First-principles data

At the r²SCAN + spin-orbit coupling level, antifluorite Rh2P (remark: not checked against measurements) shows a ballistic conductance per unit area across the (001) plane of 0.798 ×10¹⁵ S/m², a ballistic conductance per unit area across the (110) plane of 0.767 ×10¹⁵ S/m², a ballistic conductance per unit area across the (111) plane of 0.779 ×10¹⁵ S/m² and an orientation-averaged ballistic conductance per unit area of 0.778 ×10¹⁵ S/m².